{"formula": "InSb (indium antimonide)", "sg": "F-43m", "case": "under (111)[1-10] shear, all other stress components relaxed", "xc": "r²SCAN", "shear modulus G at small strain [GPa]": 17.8}
{"formula": "clean α-Al2O3(0001) surface", "case": "ordered monolayer of the carboxylic acid C12H25NO2 (R-COOH → RCOO* + H*, R = 11-aminoundecyl, H* on a surface anion), surface density 2.56 molecules per nm², 1 in each cell", "xc": "rev-vdW-DF2", "remark": "this kind of calculation missed its lab check; such tilts were far too large", "inclination of the molecular tails to the surface normal [degrees]": 61}
{"formula": "beta-silicon nitride", "sg": "P63/m", "case": "point defect Tc_Si, spin-polarized, total moment 1 μB at charge state -2 and 0 μB at charge state -3, not the lowest-energy structure but a metastable one at charge state -2", "xc": "r²SCAN", "remark": "one charge is never the lowest (negative U)", "generalised configuration coordinate offset ΔQ between the -2 and -3 charge states [amu^½ Å]": 1.89, "max. atomic displacement, -2/-3 [Å]": 0.15}
{"formula": "substitutional Re on the Ti site in amorphous TiSi", "case": "sample mean, one value per site", "xc": "RPBE on r2SCAN geometries", "remark": "not checked against measurements; a learned potential made the glass; sites were chosen for an easy hop of the host's atom", "Em (hop into adjacent Ti vacancy) [eV]": 1.19}
{"formula": "isolated Ir atom on a MoS2 monolayer under 1.5% in-plane biaxial tensile strain", "xc": "transition-state theory on PBEsol with r2SCAN+rVV10's prefactor", "remark": "the same calculation in r2SCAN+rVV10 missed its lab check on barriers", "jump rate per path along the easiest diffusion direction at 25 °C [s⁻¹]": 5.8e-05, "jump rate per path along the easiest diffusion direction at 100 °C [s⁻¹]": 0.14, "jump rate per path along the easiest diffusion direction at 250 °C [s⁻¹]": 950, "jump rate per path along the easiest diffusion direction at 400 °C [s⁻¹]": 130000}
{"formula": "reaction Rh(EtCp)(chd)* → Rh(EtCp)* + chd* on Rh(111) precovered with 5.7 NH per nm²", "case": "1.57 nm² cell, chd: 1,3-cyclohexadiene", "xc": "harmonic transition-state theory on rev-vdW-DF2", "remark": "this method missed its lab check on clean surfaces' barriers; the path may rise further; a lower path may have been missed; only an estimate, as no saddle converged; may be too fast, as any rise to the separated fragments isn't counted", "200 °C forward rate constant, log10(k/s⁻¹)": -4.1, "300 °C forward rate constant, log10(k/s⁻¹)": -1.1, "400 °C forward rate constant, log10(k/s⁻¹)": 1.0, "log10 of the reactive sticking probability at 300 °C, assuming no blocking by the layer": -10.8}
{"formula": "CH3OH on Ir(211) in the presence of preadsorbed Cp (1.6 × 10¹⁴ cm⁻²)", "case": "supercell area of 1.82 nm²", "xc": "rev-vdW-DF2", "remark": "this method missed its lab check on clean surfaces", "chemisorption or physisorption energy (negative if bound) [eV]": -0.80}
{"formula": "alpha-cristobalite SiO2 (101) surface carrying 4.9 × 10¹⁴ single silanols/cm²", "case": "band of the Si-O stretch of OH bonded to Hf and Si (one mode per cell) at the reacting site before the step O-HfCl3* + H2S → O-HfCl2(SH)* + HCl (earlier: HfCl4 binds at O-H and loses Cl as HCl), 1.6 nm² surface cell", "xc": "r2SCAN+rVV10", "remark": "such values missed their lab check in r2SCAN+rVV10; less sure, as it couples to atoms that were held", "harm. freq. [1/cm]": 830, "harmonic band position after H → D exchange [1/cm]": 808}
{"formula": "non-crystalline Ga-Zn oxide of metal composition Ga:Zn = 5:1", "case": "O atom (bonded to 2 Ga and 1 Zn; 2.38 Å from the defect) at an O vacancy holding one H (charge -1; as H on metal; the missing O was bonded to 2 Ga and 2 Zn; nearest metals Zn at 1.6 Å, Ga at 1.8 Å, Ga at 2.1 Å, Zn at 2.2 Å and Ga at 3.2 Å)", "xc": "r²SCAN", "remark": "such values missed their lab check; a learned potential made the glass; metals trap two of the electrons", "C_Q(¹⁷O) [MHz]": 5.68, "asymmetry parameter of the nuclear quadrupole interaction": 0.43}
{"formula": "gaseous TeMePh", "case": "name: methyl(phenyl)tellurium", "xc": "binary-encounter-Bethe (BEB) theory on Hartree-Fock orbitals with an ωB97M-V threshold", "remark": "not checked against measurements", "ionization rate constant Kiz for Maxwellian electrons at Te = 2 eV [m³/s]": 1.4e-15, "ionization rate constant Kiz for Maxwellian electrons at Te = 3 eV [m³/s]": 7.8e-15, "ionization rate constant Kiz for Maxwellian electrons at Te = 5 eV [m³/s]": 3.8e-14, "ionization rate constant Kiz for Maxwellian electrons at Te = 10 eV [m³/s]": 1.7e-13}
{"formula": "a single Au adatom at an A step (with a square microfacet) of Zn(0001)", "xc": "RPBE", "remark": "the same calculation in r2SCAN+rVV10 missed its lab check on barriers", "hop barrier on the terrace at the top of the step [eV]": 0.125, "barrier to adatom hopping along the ascending step edge, on the lower terrace side [eV]": 0.303, "Ea for step descent by hopping (initial state at the upper step edge) [eV]": 0.010, "Ehrlich–Schwoebel barrier for hopping (step-descent saddle energy minus terrace saddle energy) [eV]": -0.157}
{"formula": "a shorted capacitor of tetragonal (P42/nmc) Hf0.5Zr0.5O2 (100) between Rh(110) electrodes", "case": "8 cation planes thick, ordered alloy, clamped to the polar phase's lattice, pseudocubic indices, fourfold axis in the plane along the polar phase's long axis, fcc Rh strained to fit the film, abrupt single-domain model", "xc": "r2SCAN+rVV10", "remark": "not checked against measurements", "principal strain ε_min of the electrode constrained to the film lattice (negative if compressive) [%]": -2.3, "maximum principal strain of the electrode matched to the film (tensile positive) [%]": -0.5}
{"formula": "TaN (tantalum nitride)", "sg": "P-6m2", "case": "vacancy-assisted rhodium migration, substitutional on the Ta site, paired with V_Ta", "xc": "PBEsol on r2SCAN geometries", "remark": "not checked against measurements; activation energies built on it missed their lab check", "barrier to migration parallel to the (001) plane [eV]": 3.74, "upper-bound activation energy for migration in three dimensions [eV]": 4.32, "E_saddle,max (solute hops) − E_min (solute–vacancy pair) [eV]": 3.12}
{"formula": "amorphous phase of In-Ga-Zn-O with 2:3:1 cation stoichiometry", "case": "Ga atom (bonded to 4 O at 1.79 to 1.88 Å), no defects, quench #7", "xc": "HSE06 on r2SCAN geometries", "remark": "such values missed their lab check; a learned potential made the glass", "C_Q(⁷¹Ga) [MHz]": -18.2}
{"formula": "amorphous La2Hf2O7", "case": "reaction Hf-O + HF → Hf-F + H-O of one molecule with one Hf-O bond, at one 2.03 Å bond picked for a low transition state, with the attacked Hf bonded to 6 O, and the leaving O to 1 Hf and 3 La at angles of 87°, 95° and 96° to the bond", "xc": "PBE0-D3(BJ) on r2SCAN+rVV10 geometries", "remark": "the same calculation in r2SCAN+rVV10 missed its lab check on reaction energies; a learned potential made the glass; other bonds change too; the search is unsure in glasses with a metal; the molecule falls apart with no barrier; the attacked bond doesn't fully break; the energy may include a settling of the glass", "overall reaction energy from the free gas molecule and guest-free glass to the product (negative if downhill) [eV]": -1.36}
{"formula": "amorphous phase of In-Ga-Zn-O with 1:1:4 cation stoichiometry", "case": "Zn atom (bonded to 4 O; 2.85 Å from the defect) at an O vacancy (charge +2; the missing O was bonded to 1 In, 1 Ga and 2 Zn; nearest metals Zn at 2.6 Å, In at 2.6 Å, Ga at 2.7 Å, Zn at 2.8 Å and Ga at 3.2 Å)", "xc": "r²SCAN", "remark": "not checked against measurements; a learned potential made the glass; without the cell's charged background, about 0.2 eV higher per unit of positive charge; with the core hole its sign may differ", "ΔEB(Zn 1s, initial state) with respect to the pristine-film Zn average [eV]": 0.35, "initial-state Zn 1s core-level binding energy shift relative to the same atom in the defect-free structure [eV]": 0.31}
{"formula": "CH3C(O)CHC(CH2)O on the θ-CuAl2(101) surface terminated by Al and Cu", "xc": "r2SCAN+rVV10//rev-vdW-DF2", "remark": "the same calculation in rev-vdW-DF2 missed its lab check", "formation energy taking CH4(g), H2O(g) and H2(g) as reference states [eV]": 4.31}
{"formula": "H-passivated Si(100)-2×1 surface made up of H–Si–Si–H dimers", "case": "band of the antisymmetric C-H stretch of CH3 bonded to O (mixed with the symmetric C-H stretch of CH3 bonded to C; 2 modes per cell) at the reacting site after the step Si-H* + Hf(MeCp)2Me(OMe) → Si-Hf(MeCp)2(OMe)* + CH4, 1.2 nm² surface cell", "xc": "r2SCAN+rVV10", "remark": "the product may have lower forms", "intensity-weighted mean harmonic frequency [1/cm]": 3034, "anharmonic frequency (Morse estimate) [1/cm]": 2898, "harmonic band position after H → D exchange [1/cm]": 2250}
{"formula": "zirconium replacing Hf at the (-111) twin boundary in monoclinic HfO2", "case": "defect charge 0, 1 atom per 1.32 nm² of GB plane", "xc": "GGA-PBEsol", "remark": "not checked against measurements", "solute segregation energy to the energetically preferred site from a substitutional site in bulk HfO2 (negative if bound) [eV]": -0.08}
{"formula": "AlSb (F-43m) with Te on 6.25% of the Sb sites (1.1×10²¹ cm⁻³)", "case": "periodic array of neutral dopants, at the undoped r2SCAN+rVV10 lattice", "xc": "r²SCAN", "remark": "the same calculation in HSE06 missed its lab check", "relative shift in the optical (conductivity) effective mass caused by the spin–orbit interaction (undoped host, rigid-band model, matched electron concentration) [%]": 1}
{"formula": "polar o-ZrO2 with 3.12% of the cations replaced by Zn and 1.56% of the O sites left vacant as compensation", "case": "εxx = εyy = +2% referred to the polar phase's (111) plane, this phase's own lowest-energy orientation, one SQS realization, Zr31ZnO63", "xc": "HSE06 on r2SCAN+rVV10 geometries", "remark": "not checked against measurements", "HOMO energy relative to the polar Pca2_1 film, anion-aligned [eV]": 0.00, "CBO with respect to the polar Pca21 film, aligned at the anions [eV]": 0.00}
{"formula": "ordered Ga0.5Al0.5Sb", "sg": "P-4m2", "case": "point defect Na_Ga, chemically ordered alloy", "xc": "DD-RSH-CAM", "remark": "a further charge may be stable", "maximum stable charge state [e]": 0.00, "lower limit of the stable charge states [e]": -2}
{"formula": "amorphous In-Ga oxide (In:Ga = 1:2)", "case": "O atom (bonded to 3 In and 1 Ga at 2.07 to 2.25 Å), defect-free, quenched sample 3", "xc": "r²SCAN", "remark": "such values missed their lab check; a learned potential made the glass", "C_Q(¹⁷O) [MHz]": 2.07, "asymmetry parameter of the nuclear quadrupole interaction": 0.78}
{"formula": "SiH3Cl adsorbate on Si-terminated TaSi2(10-12) bearing 6.5 I atoms nm⁻²", "case": "supercell area of 1.53 nm²", "xc": "r2SCAN+rVV10//rev-vdW-DF2", "remark": "a rough estimate, and no saddle; the path's top lies elsewhere", "E_pen through the adlayer (relative to the gas phase) [eV]": 1.23}
{"formula": "freestanding (111)-oriented ZrO2 thin film 6 cation layers thick, cut from the ferroelectric orthorhombic Pca2_1 phase", "case": "polar along c, 1×2 in-plane supercell, 2 ion pairs adsorbed (OH⁻ on the positive side, H⁺ on the negative side), 2 substitutional aluminum on zirconium sites and 1 oxygen vacancy per 92 Å² supercell, dopants in the cation plane nearest the positive polar surface", "xc": "r2SCAN+rVV10", "remark": "this method missed its lab check; includes a lasting rearrangement of the host", "E(Al in the given layer) − E(Al at the film center) [eV per Al]": -1.349}
{"formula": "oxidation of the Si-Si bond of cluster-model silicon, Si(OH)3-Si(OH)3, by H2O2 in water", "case": "stepwise oxidation mechanism, 3 additional explicit waters, etchant concentration 1 mol/L", "xc": "ωB97M-V/SMD//B3LYP-D4", "remark": "this method missed its lab check", "electronic energy of the pre-reaction complex with respect to the separated reactants [kJ/mol]": -58.0, "electronic energy change from the isolated reactants to the first TS (silicon–oxygen bond formation and hydrogen transfer) [kJ/mol]": -5.0, "electronic energy of INT (adduct) relative to infinitely separated reactants [kJ/mol]": -6.5, "electronic energy of the second transition state relative to the separated reactants (Si-O forms, Si-Si breaks, O-O breaks and 2 H transfers) [kJ/mol]": 21.8, "E_elec(PC) rel. to isolated reactants [kJ/mol]": -664.1}
{"formula": "YAG (YAG)", "case": "point defect Cl_i", "xc": "DD-RSH-CAM", "nearest-neighbour Cl–O distance, charge state +5 [Å]": 1.45}
{"formula": "crystalline BaF2", "sg": "Fm-3m", "case": "etch reaction BaF2(s) + 2 HCOOH(g) → Ba(HCOO)2(g) + 2 HF(g)", "xc": "RPBE//r2SCAN+rVV10", "remark": "only r2SCAN+rVV10 has a lab check's verdict", "total reaction energy per atom removed [eV]": 2.66}
{"formula": "MoF5* + Si* → MoF4* + SiF* over Mo(110) at an Si precoverage of 10.7 per nm²", "case": "supercell area of 1.12 nm²", "xc": "harmonic transition-state theory on optB88-vdW//rev-vdW-DF2", "remark": "the same calculation in rev-vdW-DF2 missed its lab check on clean surfaces' barriers; a ligand has nearly left the adsorbed molecule; an adsorbed state may be short-lived; the surface itself rearranges; the path may rise further; only an estimate, as no saddle converged; may be too fast, as any rise to the separated fragments isn't counted", "log10 of the forward reaction rate per site in s⁻¹ at unit coverages and 200 °C": -0.1, "log10 of the forward reaction rate per site in s⁻¹ at unit coverages and 300 °C": 2.0, "log10 of the forward reaction rate per site in s⁻¹ at unit coverages and 400 °C": 3.4}
{"formula": "CaF2 (calcium fluoride)", "sg": "Fm-3m", "case": "(V_Ca–H_i) defect complex, charge -1, C2v symmetry, local vibrational mode: the 4th highest of 4, mostly of atoms other than the defect's H", "xc": "r²SCAN", "fractional contribution to the kinetic energy of the mode from one fluorine atom located 1.16 Å from the defect hydrogen": 0.50, "fractional contribution to the kinetic energy of the mode from one fluorine atom located 1.15 Å from the defect hydrogen": 0.48}
{"formula": "MeOH adsorbed on bare tetragonal SrTiO3(001), SrO-ended", "case": "coverage 0.83 per nm², reacted: split into CH3O (on Sr) and H (on O), 1 O-H bond opened", "xc": "r2SCAN+rVV10", "remark": "the real surface's reconstruction is left out", "adsorption energy contribution from nonlocal vdW correlation [eV]": -0.15}
{"formula": "H-terminated Ge(111) (one H per surface Ge atom)", "case": "etch step (*Ge)3Ge(CH3) + H2O(g) → (*Ge)2Ge(CH3)(OH) + *GeH (H2O breaking the Ge-Ge back bond), cell area 1.25 nm²", "xc": "transition-state theory on r2SCAN+rVV10", "remark": "this method missed its lab check on barriers", "log10 of the rate of passage through the TS in s⁻¹ per free site from the gas-phase reactant at 1 Torr and 25 °C": -30.0, "log10 of the rate of passage through the TS in s⁻¹ per free site from the gas-phase reactant at 1 Torr and 250 °C": -16.4, "log10 of the rate of passage through the TS in s⁻¹ per free site from the gas-phase reactant at 1 Torr and 600 °C": -9.1, "log₁₀ of the surface reaction rate constant k (s⁻¹) from the adsorbed state at 25 °C": -24.3}